Task: estimate the DFT-r2SCAN result for PdCoO2 deposited on InAs(110).
Answer: interface energy -1.27 J/m2

Task: estimate the DFT-r2SCAN result for Ca deposited on Si(111).
Answer: interface energy -1.73 J/m2

Task: estimate the DFT-r2SCAN result for W deposited on CdTe(001).
Answer: interface energy 2.09 J/m2

Q: What does DFT-r2SCAN give for W deposited on CdSe(0001)?
A: The interface energy is 1.74 J/m2.

Task: estimate the DFT-r2SCAN result for Er on BeTe(110).
Answer: interface energy -2.36 J/m2

Task: estimate the DFT-r2SCAN result for PdIn on BeTe(110).
Answer: interface energy 0.827 J/m2

Q: What does DFT-r2SCAN give for Ru deposited on CdZnTe2(001)?
A: The interface energy is 1.56 J/m2.

Task: estimate the DFT-r2SCAN result for Be on BeTe(001).
Answer: interface energy 1.71 J/m2

Task: estimate the DFT-r2SCAN result for HfSi on GaP(110).
Answer: interface energy 0.290 J/m2

Task: estimate the DFT-r2SCAN result for Sb deposited on Cd2SeTe(001).
Answer: interface energy 0.661 J/m2

Task: estimate the DFT-r2SCAN result for Ir deposited on In2AsP(001).
Answer: interface energy 0.617 J/m2

Task: estimate the DFT-r2SCAN result for Ru on Ge(001).
Answer: interface energy 1.02 J/m2

Task: estimate the DFT-r2SCAN result for WSi2 deposited on AlSb(110).
Answer: interface energy 1.84 J/m2

Task: estimate the DFT-r2SCAN result for Y3Si5 on Si(110).
Answer: interface energy 0.944 J/m2

Task: estimate the DFT-r2SCAN result for Gd3Si5 on CdSe(10-10).
Answer: interface energy -0.864 J/m2

Q: What does DFT-r2SCAN give for Gd on BAs(110)?
A: The interface energy is -2.65 J/m2.

Q: What does DFT-r2SCAN give for TiN on InAs(001)?
A: The interface energy is 1.71 J/m2.

Q: What does DFT-r2SCAN give for Ca on BeTe(001)?
A: The interface energy is -2.33 J/m2.

Task: estimate the DFT-r2SCAN result for Ti5Si3 on Si(111).
Answer: interface energy 1.16 J/m2

Q: What does DFT-r2SCAN give for Ni on CdSe(000-1)?
A: The interface energy is 1.15 J/m2.

Q: What does DFT-r2SCAN give for PdCoO2 deposited on AlGaAs2(001)?
A: The interface energy is -2.98 J/m2.

Task: estimate the DFT-r2SCAN result for Al deposited on Si(110).
Answer: interface energy 1.05 J/m2

Task: estimate the DFT-r2SCAN result for Bi deposited on In2AsP(001).
Answer: interface energy 0.521 J/m2

Q: What does DFT-r2SCAN give for Sn deposited on BeTe(001)?
A: The interface energy is 0.480 J/m2.

Q: What does DFT-r2SCAN give for NiGa deposited on InGaAs2(110)?
A: The interface energy is 0.928 J/m2.

Q: What does DFT-r2SCAN give for TaSi2 on Si(001)?
A: The interface energy is 1.56 J/m2.

Q: What does DFT-r2SCAN give for Ag deposited on Cd2SeTe(001)?
A: The interface energy is 0.574 J/m2.

Q: What does DFT-r2SCAN give for Sc deposited on ZnSe(110)?
A: The interface energy is -3.01 J/m2.

Q: What does DFT-r2SCAN give for ZrN deposited on Si(110)?
A: The interface energy is 1.65 J/m2.

Task: estimate the DFT-r2SCAN result for VSi2 deposited on BeTe(110).
Answer: interface energy 1.83 J/m2

Task: estimate the DFT-r2SCAN result for TaSi2 deposited on AlGaAs2(001).
Answer: interface energy 1.64 J/m2

Q: What does DFT-r2SCAN give for the Co/Cu metal–metal heterointerface?
A: The interfacial energy is 0.438 J/m2 and the work of separation W_sep is 3.53 J/m2.